Simulation summary

| Crystal | System | Method | Remark | Quadrupole coupling C_Q of ⁷¹Ga [MHz] |
|---|---|---|---|---|
| amorphous InGaZnO4 (cooled at 3 K/ps) | Ga atom (bonded to 5 O; 2.90 Å from the defect) at an O vacancy (charge 0; the missing O was bonded to 3 In; nearest metals In at 1.7 Å, In at 2.1 Å, In at 2.4 Å, Ga at 2.9 Å and Ga at 3.5 Å) | LAK on r2SCAN geometries | such values missed their lab check; a learned potential made the glass | -13.7 |